Hf3S2SeTe3, neutral selenium-on-tellurium antisite in a sheet, periodic cell with 36 atoms by DFT-PBEsol (remark: doubtful) → WF 4.71 eV
rhombohedral Ni3Pt (R-3m), (10-10) surface, 6.8 Å thick film by DFT-PBEsol → WF 5.15 eV
Nb2VC2 (C2/m), (001) surface, 16.5 Å film by DFT-PBEsol → WF 3.30 eV
cubic AlZnPdTi (F-43m), neutral aluminum vacancy defect, periodic cell with 32 atoms by r2SCAN+SOC → DOS within ~0.4 eV of E_F 0.410 states/eV per atom
α-dititanium trioxide, magnesium replacing titanium, 1/16 substitution by DFT (r2SCAN) → DOS within ~0.4 eV of E_F 0.420 states/eV per atom
SrPd2In (P63/mmc), (10-10) surface, 7.9 Å film by r2SCAN+SOC → WF 3.21 eV
MnFePdNi (P3m1), (11-20) surface, 3.8 Å film by DFT (r2SCAN) → WF 4.06 eV
monoclinic Sr3Li4Si2N6 (C2/m), neutral silicon vacancy defect, periodic cell with 45 atoms by PBEsol+D3 (remark: doubtful: the moment doesn't fit the electron count, so bands are partly filled on this k-mesh) → calculated largest gap near E_F 1.486 eV, calculated E_LUMO − E_HOMO 0.000 eV
Fe2BaH6, (10-11)-oriented slab, about 9 Å thick, orientation given in the ordered crystal's axes, with fluorine in place of the outermost hydrogen by DFT-PBEsol → WF 4.25 eV
Ca3Pd2In3Ge (P-62m), (10-10) surface, 19.7 Å film by HSE12s (remark: doubtful: it includes the strain energy of another functional's geometry) → γ_surf 0.82 J m⁻²
tetragonal Sn3Ge5 (P-4m2), neutral germanium vacancy defect (next to 4 Ge), periodic cell with 32 atoms by hybrid DFT (HSE06) → DOS within ~0.4 eV of E_F 0.206 states/eV per atom
monoclinic GaTa4Hf4Si3 (P2) by DFT (r2SCAN) → bulk modulus B_0 178 GPa
cubic NbTaBa2O6 (Fm-3m) by DFT (r2SCAN) (remark: doubtful) → DOS within ~0.4 eV of E_F 0.313 states/eV per atom
trigonal Mo2Ti2SeTe7 (P3m1), phosphorus replacing tellurium (site 2 of 7), 1/21 substitution by hybrid DFT (HSE06) → DOS within ~0.4 eV of E_F 0.177 states/eV per atom
tetragonal AlAg (P4/mmm), (100) surface, 12.8 Å thick film by vdW-DF (remark: doubtful: it includes the strain energy of another functional's geometry) → γ_surf 0.79 J m⁻²
tetragonal CdPt5P (P4/mmm), neutral cadmium-on-phosphorus antisite, periodic cell with 28 atoms by PBEsol+SOC → DOS within ~0.4 eV of E_F 0.611 states/eV per atom
monoclinic Co4Rh2Ir (C2/m), palladium replacing rhodium, 1/10 substitution by hybrid DFT (HSE06) (remark: doubtful: it includes the strain energy of another functional's geometry) → substitution energy -0.21 eV
tetragonal Pd2SrGe2 (I4/mmm), (100) surface, 8.7 Å thick film by DFT-PBEsol → γ_surf 1.04 J m⁻²
monoclinic Zr8C4O3 (C2/m), neutral carbon vacancy defect (site 1 of 3), periodic cell with 30 atoms by GAM → DOS within ~0.4 eV of E_F 0.437 states/eV per atom
tetragonal V2MgO4 (I41/amd), aluminum replacing magnesium, 1/4 substitution by DFT (r2SCAN) (remark: not the ground state) → cell parameter a 5.935 angstrom, c 8.333 angstrom, avg. dopant–NN distance (4 neighbors) 1.794 angstrom, ΔV/V (per-atom volumes) -0.642 %
Mg2SiO4 (Fddd), (001) surface, 8.1 Å film by hybrid DFT (HSE06) → calculated electronic band gap 4.92 eV; vs experiment: bulk Mg2SiO4 (forsterite, olivine, Pnma): band gap 8.8 eV (approximate)
hexagonal SnAl5Sr3Ba2 (P-6m2), gallium replacing aluminum (3-fold site), 1/20 substitution by hybrid DFT (HSE06) (remark: doubtful) → DOS within ~0.4 eV of E_F 0.264 states/eV per atom
RhBaTeO6, (11-20)-oriented slab, about 8 Å thick, orientation given in the ordered crystal's axes, with selenium in place of the outermost oxygen by HISS → highest spin moment of any atom 0.497 μ_B
monoclinic In3AsSb2 (C2/m) by r2SCAN+D4 → DOS within ~0.4 eV of E_F 0.339 states/eV per atom
hexagonal Co2La (P6/mmm), lutetium replacing lanthanum, 1/8 substitution by hybrid DFT (HSE06) (remark: doubtful: it includes the strain energy of another functional's geometry) → substitution energy -0.26 eV
Fr2AgAuCl6 (I4/mmm), (100) surface, 10.9 Å film by DFT-PBEsol → VBM depth below vacuum 6.19 eV
α-tungsten monocarbide, gold replacing tungsten, 1/18 substitution by DFT (LDA) → DOS within ~0.4 eV of E_F 0.228 states/eV per atom
Mo (Im-3m), Sc substituting for Mo, 1 in 32 by OFR2 (remark: doubtful: it includes the strain energy of another functional's geometry) → substitution energy -0.19 eV
SrLa5In4 (P4/mmm), (110) surface, 8.3 Å film by r2SCAN+D3(BJ)-ATM+SOC → WF 3.03 eV
tetragonal Ca2SrBa9 (P4/mmm), neutral oxygen in an interstitial position, periodic cell with 24 atoms by DFT (r2SCAN) → DOS within ~0.4 eV of E_F 1.329 states/eV per atom
tetragonal GaMnGe (P4/nmm), mercury replacing gallium, 1/8 substitution by hybrid DFT (HSE06) → substitution energy 0.40 eV
Pt3TeS5, two-dimensional structure by DFT (LDA) (remark: doubtful) → VBM depth below vacuum 5.57 eV